DFT results

Within an independent-particle absorption spectrum (r2SCAN+rVV10, shifted to HSE06's gap), RbLu₂F₇ in Pmmn (gap: HSE06, wavelength: 589, thickness: 500) is found to have a calculated absorption onset relative to the band gap of 0.32 eV, a polarization anisotropy of the absorption onset of 0.46 eV, a linear absorption coefficient at a wavelength of 589 nm of 0.00 per μm, a photovoltaic efficiency limit for an absorber thickness of 500 nm of 0.0 %, a refractive index at 589 nm of 1.60 and a birefringence at 589 nm of 0.029.

Mn(SO₄)F in C2/c was studied in DFT (r2SCAN), where its volume per atom equals 12.3 Å^3/atom.

Within r2SCAN+rVV10, Rb4SnSeCl4 in C2/m is found to have a formation energy per atom of -1.86 eV per atom.

Within DFT (r2SCAN), CeNiIrH2 in P63/mmc is found to have a binding energy averaged over all H atoms in the crystal of 0.51 eV per atom, a volume expansion on H insertion, relative to the empty host of 10.7 %, an energy of the fully H-extracted structure relative to competing phases of 109 meV atom⁻¹, an E_hull after complete H extraction of 109 meV atom⁻¹ and an average H binding energy of 0.51 eV.